DFT results

α-quartz SiO2 (space group P3221), As on Si's site next to B on Si's site, charge -1, spin 1/2, about C1 symmetry, nucleus: O with 1 B at 1.46 Å and 1 Si at 1.60 Å, 3.9 Å from the atom with the most spin; r2SCAN on HSE06 geometries (remark: this charge is never the stable one; in a test radical the isotropic part was over 25% off the all-electron value); isotropic ¹⁷O hyperfine coupling a -6.84 MHz; axial ¹⁷O hyperfine coupling b (A∥ = a + 2b) -5.71 MHz
monoclinic HfO2 (space group P21/c), In on Hf's site, charge 0, spin 1/2, about C1 symmetry, nucleus: O with 3 Hf at 2.09 to 2.15 Å and 1 O at 2.33 Å, 2.33 Å from the atom with the most spin; PBEsol on HSE06 geometries (remark: a lower, rearranged state exists); isotropic ¹⁷O hyperfine coupling a -28.7 MHz; axial ¹⁷O hyperfine coupling b (A∥ = a + 2b) -46.2 MHz; quadrupole coupling eQVzz/h of ¹⁷O -4.40 MHz; net spin on the atom (in its Voronoi cell) 0.298 electrons